Calculated properties

silicon-rich hydrogenated amorphous silicon nitride (SiN:H) with 13% H (modelled as Si52N56H16), reaction Si-N + NH3 → Si-NH2 + H-N of one molecule with one Si-N bond, at one 1.75 Å bond picked for a low transition state, with the attacked Si bonded to 3 N and 1 Si, and the leaving N to 1 H and 2 Si at angles of 109° and 123° to the bond
functional: rev-vdW-DF2 on r²SCAN+rVV10 geometries
remark: the same calculation in r2SCAN+rVV10 missed its lab check on reaction energies; the glass is a bond-switching model; the attacked bond doesn't fully break
net reaction energy E_rxn (reference: molecule in vacuum and empty glass matrix, negative values favorable): -0.34 eV

native oxide of molybdenum, modeled as amorphous MoO3 with 4.1 OH per nm², reaction HfCp2Cl2 → Hf(C5H5)2Cl* + Cl* (HfCp2Cl2 = dichlorobis(cyclopentadienyl)hafnium), 1.46 nm² cell
functional: optB88-vdW//r²SCAN+rVV10
remark: not checked against measurements; one patch of a glass that a learned potential made
reaction energy with the products still adsorbed, referenced to the separated reactants: -1.47 eV

surface reaction CH3C(CH3)OH_ads → CH3C(CH3)O_ads + H_ads on single-crystal Ir(111)
functional: r²SCAN+rVV10//rev-vdW-DF2
remark: not checked against measurements
reaction energy at infinite separation of the adsorbed species: -0.09 eV

PH3(a) → PH2(a) + H(a) on NiAl(110)-Al/Ni
functional: r²SCAN+rVV10//rev-vdW-DF2
remark: not checked against measurements
reaction energy at infinite separation of the adsorbed species: -0.53 eV

chlorine-passivated (2×1) reconstruction of the silicon (001) surface, outside the reaction site, reaction H* + H* → H2(g) (recombinative desorption) at the two atoms of one dimer (Si-H and Ge-H), 2.36 nm² cell
functional: r²SCAN+rVV10
remark: not checked against measurements; other bonds change too; the surface rearranged as it relaxed
energy change of reaction, final state = separated products: 1.88 eV
ΔEr to the adsorbed product state, prior to desorption: 1.79 eV
desorption energy of the gaseous product: 0.09 eV

PSG with a 1:8 P:Si atomic ratio (modeled as Si32P4O74), reaction P-O + NH3 → P-NH2 + H-O of one molecule with one P-O bond, at one 1.55 Å bond picked as typical, with the attacked P bonded to 4 O, and the leaving O to 1 P and 1 Si at an angle of 147° to the bond
functional: PBE0-D3(BJ) on r²SCAN+rVV10 geometries
remark: the same calculation in r2SCAN+rVV10 missed its lab check on reaction energies; the glass is a bond-switching model
net reaction energy E_rxn (reference: molecule in vacuum and empty glass matrix, negative values favorable): 0.56 eV

N2H4* → NH2NH* + H* on Rh(111) precovered with 4.0 Cl/nm², 1.01 nm² cell
functional: RPBE//rev-vdW-DF2
remark: not checked against measurements
reaction energy at infinite separation of the adsorbed species: 0.12 eV

clean ZrN(100), etch step *NH + HCl(g) → Cl (on 1 Zr) + *NH-H (HCl splitting its H-Cl bond; once the site has reacted with 1 HCl), 1.36 nm² cell
functional: RPBE//r²SCAN+rVV10
remark: not checked against measurements
ΔE_rxn (separated reactants → product): -1.81 eV